Calculated properties

ωB97X-D3(BJ) predicts that gaseous S2Cl2 (name: disulfur dichloride) has a S-Cl bond length of 2.041 Å and a S-S distance of 1.952 Å.